First-principles data

ligand redistribution MoO2Br2(g) + BCl3(g) → MoO2BrCl(g) + BBrCl2(g) / PW6B95-D3(BJ)//ωB97X-D3(BJ) (remark: not checked against measurements) / transition-state enthalpy at 298 K (relative to the separated reactants, singlet path, step 2 of 2) 48.8 kJ/mol
gas-phase ligand exchange Rh(acac)(cod) + Zn(C2H5)2 → Rh(C2H5)(cod) + Zn(C2H5)(acac), acac: acetylacetonate, cod: 1,5-cyclooctadiene / PW6B95-D3(BJ)//ωB97X-D3(BJ) (remark: not checked against measurements; the saddle lies below the separated products; part of the path wasn't followed, so the barrier may be higher) / transition-state enthalpy at 298 K (relative to the separated reactants, singlet path) 12.6 kJ/mol
gas-phase ligand exchange Ir(acac)(CO)2 + SiH3N(CH3)2 → Ir(N(CH3)2)(CO)2 + SiH3OC(CH3)(CHC(CH3)(O)), acac: acetylacetonate / PW6B95-D3(BJ)//ωB97X-D3(BJ) (remark: not checked against measurements; a far lower saddle may exist) / transition-state enthalpy at 298 K (relative to the separated reactants, singlet path, step 1 of 2) 35.5 kJ/mol
gas-phase ligand exchange Rh(acac)(cod) + Al(CH3)3 → Rh(CH3)(cod) + Al(acac)(CH3)2, acac: acetylacetonate, cod: 1,5-cyclooctadiene / r²SCAN-D4//ωB97X-D3(BJ) (remark: not checked against measurements; one step's saddle wasn't found in DFT) / transition-state enthalpy at 298 K (relative to the separated reactants, singlet path, step 2 of 2) -81.1 kJ/mol
the gas-phase protolysis Mo(CH2CHCH2)Cp(CO)2 + HI → MoCpI(CO)2 + CH3CHCH2 / r²SCAN-D4//ωB97X-D3(BJ) (remark: the same calculation in ωB97M-V missed its lab check on activation energies; DFT didn't confirm the whole path; part of the path wasn't followed, so the barrier may be higher) / transition-state enthalpy at 298 K (relative to the separated reactants, singlet path) 41.5 kJ/mol
gas-phase conversion of NbCl5 to Nb(NH2NH)Cl4 via protonolysis by N2H4 with release of HCl / r²SCAN-D4//ωB97X-D3(BJ) (remark: the same calculation in ωB97M-V missed its lab check on activation energies) / transition-state enthalpy at 298 K (relative to the separated reactants, singlet path, step 1 of 2) -26.3 kJ/mol
ligand redistribution IrF6(g) + Al(C2H5)3(g) → Ir(C2H5)F5(g) + Al(C2H5)2F(g) / r²SCAN-D4//ωB97X-D3(BJ) (remark: not checked against measurements; strong spin-orbit coupling is left out) / transition-state enthalpy at 298 K (relative to the separated reactants, quartet path, step 1 of 2) -206.4 kJ/mol
the gas-phase protolysis Pt(MeCp)(CH3)3 + HCl → Pt(MeCp)(CH3)2Cl + CH4 / r²SCAN-D4//ωB97X-D3(BJ) (remark: the same calculation in ωB97M-V missed its lab check on activation energies) / transition-state enthalpy at 298 K (relative to the separated reactants, singlet path, step 2 of 2) 97.3 kJ/mol
formation of MoH2Cl4 from MoCl4 and H2 by gas-phase oxidative addition / PBE0-D3(BJ)//ωB97X-D3(BJ) (remark: the same calculation in ωB97M-V missed its lab check on activation energies; part of the path wasn't followed, so the barrier may be higher) / transition-state enthalpy at 298 K (relative to the separated reactants, singlet path) 193.2 kJ/mol
formation of Rh(CH2CHCH2)2(N(CH3)2) and SiH3CH2CHCH2 from Rh(CH2CHCH2)3 and SiH3N(CH3)2 by gas-phase ligand exchange / r²SCAN-D4//ωB97X-D3(BJ) (remark: not checked against measurements) / transition-state enthalpy at 298 K (relative to the separated reactants, singlet path, step 1 of 2) 115.5 kJ/mol
ligand redistribution BBr3(g) + AlCl3(g) → BBr2Cl(g) + AlBrCl2(g) / r²SCAN-D4//ωB97X-D3(BJ) (remark: not checked against measurements) / transition-state enthalpy at 298 K (relative to the separated reactants, singlet path, step 1 of 2) -23.7 kJ/mol
gas-phase reaction C6H5NH2 + SiCl(OSiH3)3 → HCl + Si(OSiH3)3(NHC6H5), second reactant: a molecular model of a chloride; surface modeled: silica / ωB97M-V//ωB97X-D3(BJ) (remark: not checked against measurements) / transition-state enthalpy at 298 K (relative to the separated reactants, singlet path, step 1 of 2) 33.4 kJ/mol